Simulation summary

When thermal ALD of Ir on Ir(100) from Ir(acac)(CO)2, then N2H4 (doses: 10 Pa for 2 s then 100 Pa for 10 s, with 5 s purges, acac: acetylacetonate) is calculated with a mean-field microkinetic model on r2SCAN+rVV10//rev-vdW-DF2 (worse than guessing on published processes) (remark: this model missed its lab check; the model has no sink for the precursor's carbon, so any that stays limits growth; self-limited growth, with solid C favoured), the net Ir growth per cycle (200 °C) is 0.18 atoms/nm².